Simulation summary

The reaction TiBr4 → TiBr3* + Br* at a full inhibitor layer of aniline (bound by aniline → C6H6N* + ½ H2; 1.9 per nm²), less one molecule per cell, on bare Ru(0001) (1.57 nm² cell, gas at 10 Pa) was studied in transition-state theory on rev-vdW-DF2//r2SCAN+rVV10 (remark: not checked against measurements; from a constrained structure, not a true saddle; other bonds change too; with estimated vibrations), where its log10 of the reverse rate constant in s⁻¹ (400 °C) equals 9.2.

Within transition-state theory on rev-vdW-DF2//r2SCAN+rVV10, the reaction [C6H9]* + RuO4 → [C6H9]O2RuO2* at a full inhibitor layer of 1-hexyne (bound by BuCCH → C6H9* + ½ H2; 5.6 per nm²), less one molecule per cell, on pristine (100) surface of TiN (1.78 nm² surface unit cell, gas-phase pressure of 10 Pa) (remark: not checked against measurements; an unconfirmed saddle; its electronic state is in doubt; other bonds change too; with estimated vibrations) is found to have a log10 of the reverse rate constant in s⁻¹ (250 °C) of 9.8 and a log10 of the reaction probability per collision (250 °C) of 0.0.

The reaction O-H* + MoCl5 → O-MoCl4* + HCl at a full inhibitor layer of acetylacetone (enol) (bound by Hacac + OH* → C5H7O2* + H2O; 3.3 per nm²) on a-HfO₂ with an OH site density of 6.7 sites/nm² (1.19 nm² surface unit cell, gas-phase pressure of 10 Pa) was studied in transition-state theory on HSE06-D3(BJ)//r2SCAN+rVV10 (remark: not checked against measurements; a product has no bond to the surface, and might desorb; a surface atom is drawn up, over an unknown barrier; from a constrained structure, not a true saddle; one patch of a glass that a learned potential made; with estimated vibrations), where its log10 of the reverse rate constant in s⁻¹ (400 °C) equals 2.5.

The reaction C2H5S* → C2H5* + S* at a full inhibitor layer of diethyl disulfide (bound by Et2S2 → 2 C2H5S*; 2.7 per nm²) on bare W(110) (1.48 nm² cell) was studied in transition-state theory on optB88-vdW//r2SCAN+rVV10 (remark: r2SCAN+rVV10 missed its lab check on layers' densities and losses; the products may lie far above their lowest places; with estimated vibrations), where its log10 of the reverse rate constant in s⁻¹ (250 °C) equals 3.3.